Formula, Symmetry, System, Method, Surface formation energy [J/m2]
BaPt3, R-3m, "(0001) surface, another cut", r2SCAN meta-GGA, 1.0
(001)-oriented Pt5AgP surface, "P4/mmm, No. 123", -, r2SCAN meta-GGA, 1.2
CsLi3Pt6, P6/m, (11-22) surface, r2SCAN meta-GGA, 0.9
(210)-oriented CsCl-type OsAl surface, -, -, GGA-PBE, 2.6
(10-11)-oriented ThAuSn surface, "P63mc, No. 186", -, r2SCAN+rVV10, 1.3
(001)-oriented Mg2Pt surface, "Fddd, No. 70", -, r2SCAN meta-GGA, 1.1
(111)-oriented LiY2Os surface, "Fm-3m, No. 225", -, r2SCAN+rVV10, 1.3
(221)-oriented L12 Pt3Pb surface, "Pm-3m, No. 221", -, GGA-PBE, 1.0